Compound & Space group & Functional & Shear modulus of elasticity [GPa] & Young's modulus E [GPa] & Poisson ratio (ν) & D_calc [g/cm^3] & Bulk modulus −V(∂P/∂V) [GPa] & Universal anisotropy index A^U & measured \\
\hline
CaGa2IrPd & P4/nmm, #129 & r2SCAN meta-GGA & 27.7 & 76.9 & 0.39 & 8.65 & 112 & 0.48 & - \\
CaSn3S4 & Pm & r2SCAN+rVV10 & 21.1 & 54.6 & 0.29 & 4.53 & 43.3 & 2.7 & - \\
LaPdY & P21/c, #14 & r2SCAN meta-GGA & 15.3 & 41.6 & 0.36 & 6.48 & 49.4 & 0.15 & - \\
L21 Au2InY & - & r2SCAN meta-GGA & 22.5 & 62.9 & 0.40 & 11.8 & 101 & 1.1 & - \\
AsRuSe & P21, #4 & r2SCAN meta-GGA & 99.6 & 244 & 0.22 & 7.96 & 146 & 0.34 & AsRuSe (arsenopyrite type, P21/c): density = 8.11 g/cm³ (298 K, X-ray density) \\
CrTaTi & Imma, #74 & r2SCAN meta-GGA & 48.0 & 128 & 0.34 & 9.53 & 131 & 0.57 & - \\
AlCaIn5 & P4/mmm, #123 & r2SCAN meta-GGA & 15.7 & 42.1 & 0.34 & 5.94 & 44.5 & 0.16 & - \\
Mo3TaZr2 & R-3m, #166 & r2SCAN meta-GGA & 64.3 & 173 & 0.35 & 9.62 & 187 & 0.07 & - \\
BaHfF6 (barium hexafluorohafnate) & R-3m, #166 & r2SCAN meta-GGA & 24.6 & 64.3 & 0.31 & 5.78 & 55.9 & 0.79 & - \\
Sr7GeN6 & Pbcn & r2SCAN meta-GGA & 42.1 & 105 & 0.24 & 4.87 & 67.1 & 0.13 & - \\
TbTiGe & I4/mmm & r2SCAN meta-GGA & 58.6 & 145 & 0.23 & 7.28 & 90.4 & 0.51 & - \\
C11H17NO & C2, #5 & r2SCAN+rVV10 & 4.9 & 12.6 & 0.29 & 1.21 & 9.9 & 0.43 & - \\
AuGa3La2Zn4 & P-4m2, #115 & r2SCAN meta-GGA & 42.2 & 108 & 0.28 & 7.94 & 83.4 & 0.35 & - \\
CuCr2S4 (copper thiochromite) & Fd-3m, #227 & r2SCAN meta-GGA & 42.2 & 111 & 0.31 & 4.13 & 97.4 & 0.03 & - \\
ScMg6Zr & P4/mmm & r2SCAN meta-GGA & 28.9 & 72.8 & 0.26 & 2.60 & 50.1 & 2.8 & - \\
Ge3SeTe2 & P-3m1, #164 & r2SCAN+rVV10 & 48.6 & 114 & 0.18 & 6.21 & 58.9 & 1.3 & - \\